First-principles data

Task: estimate the r2SCAN result for Tl2GeI4 (P21212).
Answer: ΔH_f -0.55 eV per atom

Q: What does vdW-DF-cx give for RbBi (P4/mmm)?
A: The ΔH_f is -0.33 eV per atom.

Q: What does r2SCAN+rVV10 give for Rb2C6H (P-3m1)?
A: The ΔH_f is -0.10 eV per atom.

Task: estimate the optB88-vdW result for Hg2SCN (C2/m).
Answer: ΔH_f 0.23 eV per atom

Task: estimate the r2SCAN+rVV10 result for KGaTe2 (I-42d).
Answer: ΔH_f -0.79 eV per atom

Task: estimate the optB86b-vdW result for InNbS2 (P-6m2).
Answer: ΔH_f -0.98 eV per atom

Q: What does r2SCAN+rVV10 give for Zn3ONBr (P3m1)?
A: The ΔH_f is -0.59 eV per atom.

Q: What does r2SCAN+rVV10 give for Mg2SbI (R-3m)?
A: The ΔH_f is -0.73 eV per atom.

Task: estimate the r2SCAN result for B3AsP2 (R3m).
Answer: ΔH_f -0.33 eV per atom

Q: What does r2SCAN give for Ba3AgCuO5 (C2/c)?
A: The ΔH_f is -1.97 eV per atom.

Task: estimate the r2SCAN result for TcAlSi (I4mm).
Answer: ΔH_f -0.67 eV per atom

Q: What does r2SCAN give for TiAu2 (I4/mmm)?
A: The ΔH_f is -0.48 eV per atom.

Q: What does r2SCAN give for Ba2BiMgO6 (Fm-3m)?
A: The ΔH_f is -2.18 eV per atom.

Task: estimate the r2SCAN result for CsPd4CdP2 (P4/mmm).
Answer: ΔH_f -0.45 eV per atom

Task: estimate the HSE06 result for CsPb2Ta3O10 (P4/mmm).
Answer: ΔH_f -2.43 eV per atom

Task: estimate the r2SCAN result for LuInAl2 (P4/mmm).
Answer: ΔH_f -0.38 eV per atom

Task: estimate the r2SCAN+rVV10 result for RbTl2F3 (I4/mmm).
Answer: ΔH_f -2.19 eV per atom

Task: estimate the r2SCAN result for LiMgSn (F-43m).
Answer: ΔH_f -0.21 eV per atom

Task: estimate the r2SCAN result for Tc3Mn (Pm-3m).
Answer: ΔH_f 0.06 eV per atom

Task: estimate the r2SCAN result for Cs2BaF4 (Pbam).
Answer: ΔH_f -3.38 eV per atom

Experiment gives In2Te3 (F-43m) a formation enthalpy of -47.4 kcal/mol (298 K, combustion calorimetry).
Q: What does r2SCAN+rVV10 give for In2Te3 (Imm2)?
A: The ΔH_f is -0.41 eV per atom.

Q: What does r2SCAN give for Na5Si(PO4)3 (R32)?
A: The ΔH_f is -2.49 eV per atom.

Task: estimate the r2SCAN result for MgRh4Ir4 (P-3m1).
Answer: ΔH_f -0.15 eV per atom

Q: What does r2SCAN give for Mn3GeC (Pm-3m)?
A: The ΔH_f is -0.10 eV per atom.